MgLa3Al (space group Cmcm), (001) surface, 8.2 Å film; HSE12; N(E) within ~0.2 eV of EF 0.723 states/eV per atom
Mg-Ir-Ag compound Mg3Ir2Ag (space group #123); MS-PBEl; N(E) within ~0.2 eV of EF 0.330 states/eV per atom
CoNiCuAl2 (space group P3m1); PBEsol; N(E) within ~0.2 eV of EF 0.568 states/eV per atom; polycrystalline shear modulus in the Voigt-Reuss-Hill approximation 60.52 GPa; polycrystalline Young's modulus (Hill) 160.0 GPa; elastic modulus C11 241.5 GPa; elastic modulus C12 123.6 GPa; elastic modulus C13 76.45 GPa
La6CSb2, thin film exposing the (111) face, about 12 Å thick (on the ordered crystal's own axes); HSE06; N(E) within ~0.2 eV of EF 0.907 states/eV per atom
Hf-Rh-Al compound HfRhAl (space group #62), (100) facet, 12.6 Å film; r²SCAN+SOC; N(E) within ~0.2 eV of EF 0.481 states/eV per atom
Ca-Y-Pd compound CaY2Pd (space group #123); TM; N(E) within ~0.2 eV of EF 1.064 states/eV per atom
hafnium gallium carbide (Hf2GaC) (space group #194); PBEsol; N(E) within ~0.2 eV of EF 0.296 states/eV per atom; polycrystalline shear modulus in the Voigt-Reuss-Hill approximation 108.4 GPa; polycrystalline Young's modulus (Hill) 261.9 GPa; elastic modulus C11 311.0 GPa; elastic modulus C12 77.02 GPa; elastic modulus C13 77.02 GPa
zirconium ruthenium silicide (ZrRu2Si2), thin film exposing the (100) face, about 8 Å thick (on the ordered crystal's own axes), with Pd for the outermost Ru; HSE06; N(E) within ~0.2 eV of EF 0.428 states/eV per atom; electron spin polarization in an energy window around EF 13.35 %; maximum site-projected spin moment 0.331 μ_B
Ta-Rh compound Ta2Rh3 (space group #43); PBEsol; N(E) within ~0.2 eV of EF 0.698 states/eV per atom; polycrystalline shear modulus in the Voigt-Reuss-Hill approximation 83.39 GPa; polycrystalline Young's modulus (Hill) 226.2 GPa; Poisson's ratio (Voigt–Reuss–Hill average) 0.356; vL (polycrystal) 5.042 km/s; isotropic aggregate VS 2.384 km/s
Pt2NiZn (space group I4/mmm); r2SCAN; N(E) within ~0.2 eV of EF 0.663 states/eV per atom; mean magnitude of the group velocity on the Fermi surface 3.680 10⁵ m/s; electron spin polarization in an energy window around EF -60.88 %; maximum site-projected spin moment 1.034 μ_B
Mg-In compound MgIn8, thin film exposing the (001) face, about 10 Å thick, with Cd for the outermost In; PBEsol (remark: doubtful); N(E) within ~0.2 eV of EF 0.483 states/eV per atom
barium palladium phosphide (BaPdP) (space group #187); sX-LDA; N(E) within ~0.2 eV of EF 0.285 states/eV per atom; mean magnitude of the group velocity on the Fermi surface 8.256 10⁵ m/s
LuIrAl (space group P-62m), (10-10) surface, 6.0 Å film; HSE06 (remark: doubtful); N(E) within ~0.2 eV of EF 0.415 states/eV per atom
TiTaW4 (space group Cmmm); TM; N(E) within ~0.2 eV of EF 0.701 states/eV per atom
Ti-Pd-Ag compound Ti2Pd2Ag (space group #127), (100) facet, 7.4 Å film; PBEsol; N(E) within ~0.2 eV of EF 1.383 states/eV per atom
scandium zirconium nitride (Sc2Zr3N4) (space group #164); LDA (remark: doubtful); N(E) within ~0.2 eV of EF 0.393 states/eV per atom